Simulation summary

Al₃CuP₂Se₂ (P4̄m2, no. 115) was studied in r2SCAN+rVV10, where its hole mass (harmonic mean over directions) equals 0.649 m_e.
Cs2SrPbCl6 (Fm-3m) was studied in LDA, where its hole mass (harmonic mean over directions) equals 0.693 m_e.
Within mBJ, magnesium boron nitride (Mg₃BN₃) (P4/mmm, no. 123) (remark: doubtful) is found to have a hole mass (harmonic mean over directions) of 1.022 m_e.
Within optB88-vdW, BiZnAsSe (R3m, no. 160) (remark: doubtful: the gap is so narrow that the bands may be inverted) is found to have a hole mass (harmonic mean over directions) of 0.277 m_e.
ScInNa₂S₄ (P3̄m1, no. 164) was studied in r2SCAN, where its hole mass (harmonic mean over directions) equals 0.608 m_e.
AlGa₄As₂P₃ (Imm2, no. 44) was studied in LDA, where its hole mass (harmonic mean over directions) equals 0.183 m_e.
Within PBEsol, Co₄S₃OCl₄ (P3m1, no. 156) (remark: doubtful) is found to have a hole mass (harmonic mean over directions) of 2.486 m_e.
Within r2SCAN, TlRb₂CO₃F (P2₁/m, no. 11) (remark: doubtful) is found to have a hole mass (harmonic mean over directions) of 5.298 m_e.
Within r2SCAN+D4, Ga₃AlSr₂S₄Se₄ (Pm, no. 6) is found to have a hole mass (harmonic mean over directions) of 0.763 m_e and an energy of mixing from SrGa2S2Se2 and SrAl2S2Se2 in the Cccm structure of 0.826 meV/atom.
Within rSCAN, Mg₄CsAs₃ (P4/mmm, no. 123) is found to have a hole mass (harmonic mean over directions) of 1.014 m_e.
potassium hexafluoroaurate (KAuF₆) (R3̄, no. 148) was studied in vdW-DF-C09, where its hole mass (harmonic mean over directions) equals 3.958 m_e, its shear modulus (Hill average) equals 15.64 GPa, its Young's modulus (Hill average) equals 39.49 GPa, its elastic constant C11 equals 50.27 GPa and its elastic constant C12 equals 18.15 GPa.
BeRbCl₃ (Cmc2₁, no. 36) was studied in PBEsol+D3(BJ), where its hole mass (harmonic mean over directions) equals 1.956 m_e.
Within r2SCAN, InAuS₂ (R3̄m, no. 166) (remark: doubtful) is found to have a hole mass (harmonic mean over directions) of 0.617 m_e.
GeSb₂S₄ (R3̄m, no. 166) was studied in rVV10, where its hole mass (harmonic mean over directions) equals 0.419 m_e, its shear modulus (Hill average) equals 25.87 GPa, its Young's modulus (Hill average) equals 64.34 GPa, its elastic constant C11 equals 99.87 GPa and its elastic constant C12 equals 28.83 GPa.
Within optB88-vdW, W4SeS3Te4 (Pm) is found to have a hole mass (harmonic mean over directions) of 0.698 m_e and an energy of mixing from WSTe and WSeTe in the R3m structure of -0.635 meV/atom.
Al3As2Sb (I-4m2) was studied in mTASK, where its hole mass (harmonic mean over directions) equals 0.288 m_e.